Computed values

Ba₆ZrSnO₂ [P4/mmm, no. 123] / LDA / energy of formation: -1.09 eV/atom
PbSiCSn [R3m, no. 160] / PBE (remark: doubtful: it includes the strain energy of another functional's geometry) / energy of formation: 0.53 eV/atom
TaRuCN [P3m1, no. 156] / PET-OMat-S (machine-learned potential) / energy of formation: -0.09 eV/atom
Fe₂ZnB₂ [Cmmm, no. 65] / MACE-MPA-0 (machine-learned potential) / energy of formation: -0.28 eV/atom
AgAuPb₄ [I422, no. 97] / MACE-MPA-0 (machine-learned potential) / energy of formation: -0.04 eV/atom
Ba₂TiSnO₆ [Fm3̄m, no. 225] / LAK / energy of formation: -3.01 eV/atom
ordered Hg₀.₇₅Zn₀.₂₅ [Pm3̄m, no. 221] / PET-OMat-S (machine-learned potential) / energy of formation: 0.11 eV/atom
Ta₂O₅ [Cmmm, no. 65] / LDA (remark: doubtful: it includes the strain energy of another functional's geometry) / energy of formation: -3.21 eV/atom; vs experiment: Ta2O5 (phase not stated): formation enthalpy -489 kcal/mol (298 K)
4H-ZnS, input structure: variant 1 in space group P63mc / SevenNet-l3i5+D3(BJ) (machine-learned potential) / energy of formation: -0.88 eV/atom; vs experiment: ZnS (zinc blende, F-43m): formation enthalpy -49.2 kcal/mol (298 K)
La₃ScGe₃ [P6̄m2, no. 187] / PBE / energy of formation: -0.71 eV/atom
Ca₄BiI₅ [I4/mmm, no. 139] / PBE+D3(BJ) / energy of formation: -1.59 eV/atom
Mg2CdZn2Te5 [Imm2] / r²SCAN+D3(BJ)-ATM / energy of formation: -0.73 eV/atom